DFT results

Compound, Case, Functional, Remark, Result
amorphous LaAlO3, "reaction Al-O + NH3 → Al-NH2 + H-O of one molecule with one Al-O bond, at one 1.78 Å bond picked for a low transition state and for a low product, with the attacked Al bonded to 4 O, and the leaving O to 3 Al and 1 La at angles of 91°, 92° and 175° to the bond", rev-vdW-DF2 on r2SCAN+rVV10 geometries, "barely checked against measurements; a learned potential made the glass; other bonds change too; probably about 0.2 eV too low, to judge by coupled cluster on molecules; the search is unsure in glasses with a metal", TS energy (relative to the isolated molecule and bare glass) 0.19 eV; Ea (from the molecule's lowest state next to the bond) 0.92 eV
glassy Nb2O5, "reaction Nb-O + HF → Nb-F + H-O of one molecule with one Nb-O bond, for one representative 2 Å Nb–O bond, attacked Nb coordinated by 6 O, leaving O by 2 Nb, Nb–O–Nb angle 163°", PBE0-D3(BJ) on r2SCAN+rVV10 geometries, "barely checked against measurements; a learned potential made the glass; other bonds change too; probably about 0.2 eV too low, to judge by coupled cluster on molecules; the search is unsure in glasses with a metal; the attacked bond doesn't fully break", TS energy (relative to the isolated molecule and bare glass) 0.58 eV
glassy La2Si2O7, "reaction Si-O + HF → Si-F + H-O of one molecule with one Si-O bond, avg. over 2 typical bond sites", r2SCAN on r2SCAN+rVV10 geometries, "barely checked against measurements; a learned potential made the glass; probably about 0.2 eV too low, to judge by coupled cluster on molecules; the search is unsure in glasses with a metal; many such bonds gave no path; the molecule may have easier ways to react; at some sites the attacked bond doesn't fully break", TS energy (relative to the isolated molecule and bare glass) 0.76 eV
amorphous organosilica (SiCOH) with a quarter of its siloxane linkages replaced by Si-CH2-Si (represented by Si32C16O48H32), "reaction Si-C + CH3OH → Si-OCH3 + H-C of one molecule with one Si-C bond, for one representative 1.86 Å Si–C bond, attacked Si coordinated by 2 O and 2 C, leaving C by 2 H and 2 Si, at 108°, 110° and 118° to the breaking bond", r2SCAN+rVV10, "barely checked against measurements; the glass is a bond-switching model; probably about 0.2 eV too low, to judge by coupled cluster on molecules", TS energy (relative to the isolated molecule and bare glass) 1.73 eV; Ea (from the molecule's lowest state next to the bond) 2.35 eV
glassy Al2SiO5, "reaction Al-O + NH3 → Al-NH2 + H-O of one molecule with one Al-O bond, one representative bond, d(Al–O) = 1.8 Å, forming ∠Al–O–Al = 123° and 127°, attacked Al bound to 4 O, leaving O to 3 Al", r2SCAN on r2SCAN+rVV10 geometries, "barely checked against measurements; a learned potential made the glass; other bonds change too; probably about 0.2 eV too low, to judge by coupled cluster on molecules; the search is unsure in glasses with a metal; the attacked bond doesn't fully break", TS energy (relative to the isolated molecule and bare glass) 3.17 eV
amorphous SiO_x (x = 1.75) in a supercell of composition Si40O70, "reaction Si-O + H2 → Si-H + H-O of one molecule with one Si-O bond, for one representative 1.62 Å Si–O bond, attacked Si coordinated by 4 O, leaving O by 2 Si, Si–O–Si angle 125°", PBE0-D3(BJ) on r2SCAN+rVV10 geometries, "barely checked against measurements; the glass is a bond-switching model; probably about 0.2 eV too low, to judge by coupled cluster on molecules", TS energy (relative to the isolated molecule and bare glass) 2.56 eV; Ea (from the molecule's lowest state next to the bond) 2.20 eV
glassy Si4O5N2, "reaction Si-O + H2 → Si-H + H-O of one molecule with one Si-O bond, lowest among the bonds of this kind examined", r2SCAN+rVV10, "barely checked against measurements; a learned potential made the glass; probably about 0.2 eV too low, to judge by coupled cluster on molecules", TS energy (relative to the isolated molecule and bare glass) 1.34 eV
hydrogenated amorphous silicon carbide (SiC:H) with 42% H (modelled as Si40C44H60), "reaction Si-H + CH3OH → Si-OCH3 + H2 of one molecule with one Si-H bond, at one 1.48 Å bond picked as typical, with the attacked Si bonded to 1 H, 1 C and 2 Si, and the leaving H to 1 Si", r2SCAN on r2SCAN+rVV10 geometries, "barely checked against measurements; the glass is a bond-switching model; probably about 0.2 eV too low, to judge by coupled cluster on molecules", TS energy (relative to the isolated molecule and bare glass) 3.01 eV; Ea (from the molecule's lowest state next to the bond) 2.50 eV
glassy TiSi2O6, "reaction Si-O + H2O → Si-OH + H-O of one molecule with one Si-O bond, lowest among the bonds of this kind examined", r2SCAN on r2SCAN+rVV10 geometries, "barely checked against measurements; a learned potential made the glass; probably about 0.2 eV too low, to judge by coupled cluster on molecules; the search is unsure in glasses with a metal; the attacked bond doesn't fully break", TS energy (relative to the isolated molecule and bare glass) 0.04 eV
"hydrogenated amorphous silicon carbonitride (a-SiCN:H, 21 at.% H, Si46N32C26H28 cell)", "reaction Si-H + HCl → Si-Cl + H2 of one molecule with one Si-H bond, at one typical bond of length 1.5 Å, where the Si under attack is bound to H at 1.50 Å and three C at 1.82, 1.84 and 1.88 Å, and the departing H to 1 Si", r2SCAN+rVV10, "barely checked against measurements; the glass is a bond-switching model; other bonds change too; this glass's gap and easiest reactions may be those of defects; probably about 0.2 eV too low, to judge by coupled cluster on molecules", TS energy (relative to the isolated molecule and bare glass) 1.26 eV; Ea (from the molecule's lowest state next to the bond) 0.55 eV
glassy WO3, "reaction W-O + H2 → W-H + H-O of one molecule with one W-O bond, avg. over 3 typical bond sites", rev-vdW-DF2 on r2SCAN+rVV10 geometries, "barely checked against measurements; a learned potential made the glass; its cells are open ones, with large voids; probably about 0.2 eV too low, to judge by coupled cluster on molecules; the search is unsure in glasses with a metal; reducing the cations instead may be far more favourable; at some sites the attacked bond doesn't fully break", TS energy (relative to the isolated molecule and bare glass) 1.73 eV
amorphous Si2N2O, "reaction Si-N + H2S → Si-SH + H-N of one molecule with one Si-N bond, at one 1.69 Å bond picked as typical, with the attacked Si bonded to 3 N and 1 O, and the leaving N to 3 Si at angles of 121° and 139° to the bond", r2SCAN on r2SCAN+rVV10 geometries, "barely checked against measurements; a learned potential made the glass; other bonds change too; probably about 0.2 eV too low, to judge by coupled cluster on molecules; the attacked bond doesn't fully break", TS energy (relative to the isolated molecule and bare glass) 3.82 eV; Ea (from the molecule's lowest state next to the bond) 0.57 eV
Ge(100)-(2×1):H with one H per dimer atom, "etch step (*Ge)2(*GeH)Ge(NH2) + HCl(g) → (*Ge)2GeCl(NH2) + *GeH2 (HCl breaking the Ge-Ge dimer bond), periodic slab with a lateral area of 1.28 nm²", r2SCAN+rVV10, this method missed its lab check on barriers; a higher saddle may lie on the way, transition-state energy relative to the separated reactants 0.78 eV; reverse activation energy 1.49 eV
glassy InGaZnO4, "reaction In-O + H2S → In-SH + H-O of one molecule with one In-O bond, for a single typical 2.19 Å bond, target In 6-fold coordinated by O, leaving O 4-fold by In at 108°, 112° and 139° to the bond", r2SCAN+rVV10, "barely checked against measurements; a learned potential made the glass; other bonds change too; probably about 0.2 eV too low, to judge by coupled cluster on molecules; the search is unsure in glasses with a metal; the attacked bond doesn't fully break", TS energy (relative to the isolated molecule and bare glass) 2.62 eV; Ea (from the molecule's lowest state next to the bond) 0.32 eV
"amorphous SiO2 of ordinary density, built by bond switching", "reaction Si-O + H2 → Si-H + H-O of one molecule with one Si-O bond, at one 1.61 Å bond picked as typical, with the attacked Si bonded to 4 O, and the leaving O to 2 Si at an angle of 146° to the bond", r2SCAN+rVV10, "barely checked against measurements; the glass is a bond-switching model; probably about 0.2 eV too low, to judge by coupled cluster on molecules", TS energy (relative to the isolated molecule and bare glass) 2.51 eV; Ea (from the molecule's lowest state next to the bond) 2.43 eV
glassy Hf2Si2O5N2, "reaction Hf-O + H2 → Hf-H + H-O of one molecule with one Hf-O bond, at one representative 2.17 Å Hf–O bond, attacked Hf coordinated by 6 O and 1 N, leaving O by 1 Si and 2 Hf at 98° and 121° to that bond", r2SCAN on r2SCAN+rVV10 geometries, "barely checked against measurements; a learned potential made the glass; other bonds change too; probably about 0.2 eV too low, to judge by coupled cluster on molecules; the search is unsure in glasses with a metal; the attacked bond doesn't fully break", TS energy (relative to the isolated molecule and bare glass) 1.96 eV